Simulation summary

Q: What does r²SCAN+rVV10 give for a-SnGe5SbTe3 (remark: a learned potential made the glass)?
A: The constant-volume specific heat (harmonic approximation, 500 K) is 0.249 kJ/(kg K) and the constant-volume specific heat (harmonic approximation, 600 K) is 0.250 kJ/(kg K).

Q: What does r²SCAN+rVV10 give for amorphous germanium-tellurium-selenium (6 at.% Ge, 34 at.% Te and 60 at.% Se) (remark: a learned potential made the glass; its conductivities tend to be high)?
A: The Cahill-Pohl minimum thermal conductivity at 300 K is 0.22 W m-1 K-1, the Cahill-Pohl minimum thermal conductivity at high temperature is 0.22 W m-1 K-1, the v_L is 2.00 km/s and the transverse sound velocity is 1.07 km/s.

Q: What does r²SCAN+rVV10 give for amorphous silicon-tellurium-selenium (5 at.% Si, 32 at.% Te and 63 at.% Se) (remark: a learned potential made the glass)?
A: The constant-volume specific heat (harmonic approximation, 500 K) is 0.266 kJ/(kg K) and the constant-volume specific heat (harmonic approximation, 600 K) is 0.268 kJ/(kg K).

Task: estimate the HSE06 result for Se on O's site in amorphous La2O3 (remark: this method missed its lab check; a learned potential made the glass).
Answer: std. dev. over sites, vertical level vs. VBM, +2 → +1 0.10 eV, std. dev. over sites, vertical level vs. VBM, +1 → 0 0.10 eV and std. dev. over sites, vertical level vs. VBM, 0 → +1 0.15 eV

Q: What does r²SCAN+rVV10 give for amorphous germanium-tellurium-selenium (33 at.% Ge, 40 at.% Te and 27 at.% Se) (remark: a learned potential made the glass; this method failed its lab check; its conductivities tend to be low)?
A: The thermal conductivity (Allen-Feldman, 600 K) is 0.133 W m-1 K-1.

Task: estimate the r²SCAN+rVV10 result for amorphous Al42Y33Hf25 oxide (remark: a learned potential made the glass; this method failed its lab check; its conductivities tend to be low).
Answer: thermal conductivity (Allen-Feldman, 600 K) 1.06 W m-1 K-1

Q: What does r2SCAN give for amorphous Ti64Ni36 (remark: a learned potential made the glass)?
A: The constant-volume specific heat (harmonic approximation, 500 K) is 0.469 kJ/(kg K) and the constant-volume specific heat (harmonic approximation, 600 K) is 0.473 kJ/(kg K).

Task: estimate the r²SCAN+rVV10 result for amorphous germanium-tellurium-selenium (37 at.% Ge, 14 at.% Te and 49 at.% Se) (remark: a learned potential made the glass; its conductivities tend to be high).
Answer: Cahill-Pohl minimum thermal conductivity at 300 K 0.28 W m-1 K-1, Cahill-Pohl minimum thermal conductivity at high temperature 0.29 W m-1 K-1, v_L 2.39 km/s and transverse sound velocity 1.32 km/s

Task: estimate the r²SCAN+rVV10 result for amorphous Sn71Ga16Zn13 oxide (remark: a learned potential made the glass).
Answer: ⟨Z*⟩ of Ga 3.02 e, ⟨Z*⟩ of O -2.05 e, ⟨Z*⟩ of Sn 4.06 e and ⟨Z*⟩ of Zn 2.25 e

Task: estimate the r²SCAN+rVV10 result for a-B19.8Si16.8O63.4 (remark: a learned potential made the glass).
Answer: constant-volume specific heat (harmonic approximation, 100 K) 0.306 kJ/(kg K), constant-volume specific heat (harmonic approximation, 150 K) 0.454 kJ/(kg K), constant-volume specific heat (harmonic approximation, 200 K) 0.584 kJ/(kg K), constant-volume specific heat (harmonic approximation, 250 K) 0.699 kJ/(kg K), constant-volume specific heat (harmonic approximation, 300 K) 0.800 kJ/(kg K) and constant-volume specific heat (harmonic approximation, 400 K) 0.962 kJ/(kg K)

Q: What does r²SCAN+rVV10 give for a-Hf16.7Si11Sr5.7Al2.1O64.4 (remark: a learned potential made the glass)?
A: The dens. is 5.903 g/cc, the Young's modulus is 95.577 GPa, the mean cation coordination number is 5.561, the average nearest-neighbor bond length is 2.087 Å and the formation energy E_f is -3.416 eV/atom.

Task: estimate the r2SCAN result for a-In20.2Ga9.1Zn9.1Sn2.9O58.8 (remark: a learned potential made the glass).
Answer: DC dielectric constant 13.994

Task: estimate the r²SCAN+D3 result for amorphous As17Sb13Se55.3Te14.7 (remark: a learned potential made the glass).
Answer: energy of formation -0.041 eV/atom

Task: estimate the r²SCAN+rVV10 result for amorphous Zn65Ga20Ge15 oxide (remark: a learned potential made the glass; this method failed its lab check; its conductivities tend to be low).
Answer: thermal conductivity (Allen-Feldman, 600 K) 0.846 W m-1 K-1

Task: estimate the r2SCAN result for amorphous Ni46Fe38B16 (remark: a learned potential made the glass; some cells are partly ordered).
Answer: constant-volume specific heat (harmonic approximation, 100 K) 0.238 kJ/(kg K), constant-volume specific heat (harmonic approximation, 150 K) 0.330 kJ/(kg K), constant-volume specific heat (harmonic approximation, 200 K) 0.384 kJ/(kg K), constant-volume specific heat (harmonic approximation, 250 K) 0.416 kJ/(kg K), constant-volume specific heat (harmonic approximation, 300 K) 0.438 kJ/(kg K) and constant-volume specific heat (harmonic approximation, 400 K) 0.462 kJ/(kg K)

Q: What does r²SCAN+rVV10 give for a-Hf23.5Al17.7O29.4N29.4 (remark: a learned potential made the glass; this method failed its lab check; its conductivities tend to be low)?
A: The thermal conductivity (Allen-Feldman, 100 K) is 0.344 W m-1 K-1, the thermal conductivity (Allen-Feldman, 150 K) is 0.489 W m-1 K-1, the thermal conductivity (Allen-Feldman, 200 K) is 0.608 W m-1 K-1, the thermal conductivity (Allen-Feldman, 250 K) is 0.702 W m-1 K-1, the thermal conductivity (Allen-Feldman, 400 K) is 0.863 W m-1 K-1 and the thermal conductivity (Allen-Feldman, 500 K) is 0.916 W m-1 K-1.